Formula  Symmetry  Functional  Result
InTi3CN  P-3m1, trigonal  r²SCAN  Bader volume averaged over Ti sites 9.4 Å^3; Bader volume averaged over In sites 25.1 Å^3; Bader volume averaged over C sites 13.1 Å^3; Bader volume averaged over N sites 11.8 Å^3
PdBa6Sb2  P-62m, hexagonal  r2SCAN+rVV10  Bader volume averaged over Ba sites 33.6 Å^3; Bader volume averaged over Pd sites 48.4 Å^3; Bader volume averaged over Sb sites 53.8 Å^3
InAu5Pd6  Immm, orthorhombic  r²SCAN  Bader volume averaged over Pd sites 15.6 Å^3; Bader volume averaged over Au sites 17.7 Å^3; Bader volume averaged over In sites 14.4 Å^3
Re2RbO4F7  P2/c, monoclinic  r2SCAN+rVV10  Bader volume averaged over Rb sites 23.8 Å^3; Bader volume averaged over Re sites 8.9 Å^3; Bader volume averaged over O sites 15.5 Å^3; Bader volume averaged over F sites 13.8 Å^3
Pd4Mg9Y11  Cmmm, orthorhombic  r²SCAN  Bader volume averaged over Y sites 21.2 Å^3; Bader volume averaged over Mg sites 24.7 Å^3; Bader volume averaged over Pd sites 38.0 Å^3
Ta3Mo  Pmma  r²SCAN  Bader volume averaged over Ta sites 17.1 Å^3; Bader volume averaged over Mo sites 18.2 Å^3
BiPd6Mg  P4/mmm, tetragonal  r²SCAN  Bader volume averaged over Mg sites 5.5 Å^3; Bader volume averaged over Pd sites 17.7 Å^3; Bader volume averaged over Bi sites 17.9 Å^3
PaPrBa2O6  P2_1/c, monoclinic  r²SCAN  Bader volume averaged over Ba sites 24.5 Å^3; Bader volume averaged over Pr sites 17.3 Å^3; Bader volume averaged over Pa sites 15.6 Å^3; Bader volume averaged over O sites 15.9 Å^3